Simulation summary

formula & space group & functional & remark & mixing energy relative to CsYCdSe3 and CsYCdTe3 in the Cmcm structure [meV atom⁻¹] \\
\hline
CdYCsTe2Se & Cmcm & rSCAN & doubtful: it includes the strain energy of another functional's geometry & 2.455 \\